With r2SCAN meta-GGA, we obtain for Ge2Pt5 (C2/c, #15) a G of 54.9 GPa, an elastic modulus of 150 GPa, a Poisson's ratio σ of 0.37, a mass density of 16.4 g/cc, a modulus of hydrostatic compression of 185 GPa and a universal elastic anisotropy index of 0.60.

Calculations on BiCu2O2(PO4) (Pnma) with r2SCAN shifted to the HSE06 gap yield a threshold energy for direct absorption of 1 per micrometer of 3.71 eV, a computed absorption onset relative to the band gap of 0.07 eV, a threshold energy for direct absorption of 10 per micrometer of 4.06 eV, a linear absorption coefficient (direct transitions, 589 nm) of 0.00 per μm and a theoretical maximum power conversion efficiency of a 0.5 μm thick solar cell from direct absorption of 0.5 %.

Calculations on Ta2Pt9In (P4/mmm) with r2SCAN meta-GGA yield a mean Bader charge on tantalum atoms of 1.86 e, a mean Bader charge on platinum atoms of -0.53 e and a mean Bader charge on indium atoms of 1.04 e.

Calculations on Ba2Ga3Al4Sn (P-4m2) with r2SCAN meta-GGA yield a volume-specific absorption cross-section σ_abs/V of a small sphere in H₂O (400–700 nm) of 11 μm²/μm³ and a volume-specific absorption cross-section σ_abs/V of a small sphere in H₂O (700–1350 nm) of 4.3 μm²/μm³.

With r2SCAN meta-GGA, we obtain for AgCa2Ge3Pt4 (P-4m2, #115) a minimum Pt–Ge interatomic distance of 2.39 Å, a minimum Pt–Ag interatomic distance of 2.65 Å and a minimum Ca–Pt interatomic distance of 3.15 Å.

With r2SCAN meta-GGA, we obtain for In3Pd12W (P4/mmm, #123) an average volume of tungsten atoms by Bader partitioning of 13.9 Å³, an average volume of palladium atoms by Bader partitioning of 16.1 Å³ and an average volume of indium atoms by Bader partitioning of 14.8 Å³.

With r2SCAN meta-GGA, we obtain for B2 IrYb a logarithmic volume derivative of the magnetic moment of -0.27 and a modulus of hydrostatic compression of 135 GPa.

With r2SCAN meta-GGA, we obtain for AuInPdZn (F-43m, #216) a wavelength of the dip in R(λ) of 590 nm and a reflectance at the dip minimum of 41 %.

Calculations on Co8EuP5 (Pmmn, #59) with r2SCAN meta-GGA yield a minimum Co–P interatomic distance of 2.12 Å and a minimum Eu–P interatomic distance of 3.02 Å.

With r2SCAN meta-GGA, we obtain for Rh5Ir4Pt (P4/mmm) an enthalpy of formation of -0.03 eV per atom.

Calculations on Cs3LaS6Y2 (C2/m, #12) with r2SCAN+rVV10 yield a VB1–VB2 splitting of 0.00 eV.

Calculations on Al2Fe6Y3 (Im-3m, #229) with r2SCAN meta-GGA yield a density of states at the Fermi energy of 0.64 per eV per atom.